DFT results

[DFT (LDA)] orthorhombic NbMo4 in Fmmm, orthorhombic, (010) face, 6.7 Å thick film: work function = 4.61 eV
[AM05] CaNiIn2, (001)-cut slab, about 8 Å thick, with tin in place of the outermost indium: work function = 3.93 eV
[DFT-r2SCAN] ZrCuGe in Pnma, (001) surface, 11.0 Å film: work function = 3.40 eV
[r2SCAN+SOC] tetragonal TiRu5Si4 in P4/mmm, tetragonal, (110) face, 4.2 Å thick film: work function = 4.63 eV
[DFT-PBEsol] Ba4PdAu in C2/c, (001) surface, 9.5 Å film: work function = 2.41 eV
[DFT-PBEsol] monoclinic Ta2Se3 in P2_1/m, monoclinic, (110) face, 8.9 Å thick film: work function = 3.65 eV
[DFT-PBEsol] hexagonal V3Zn3Al in P6_3/m, hexagonal, (0001) face, 10.9 Å thick film: work function = 4.54 eV
[DFT-HSE06] tetragonal WPd2Ag in P4/mmm, tetragonal, (110) face, 7.9 Å thick film: work function = 4.34 eV